Simulation summary

## LaGa2Al6 (space group P4/mmm)
r2SCAN results
real part of the dielectric function at 633 nm: -23
imaginary permittivity ε″ at 633 nm: 41

## Mg₂CrV₃S₈ (space group R3̄m, No. 166)
r2SCAN results
magnitude of CQ(Cr): 4.52 MHz
highest nuclear quadrupole resonance frequency of chromium: 2.26 MHz
Vzz(V): -7.31 ×10²¹ V/m²
asymmetry parameter of the electric field gradient at V: 0.21
magnitude of CQ(V): 9.19 MHz
highest nuclear quadrupole resonance frequency of vanadium: 1.96 MHz

## VFeNiSi (space group F4̄3m, No. 216)
r2SCAN results
Fermi-level density of states: 0.62 per eV per atom

## CoSe₂ (space group C2/m, No. 12)
r2SCAN results
stiffness matrix element C46: -5.9 GPa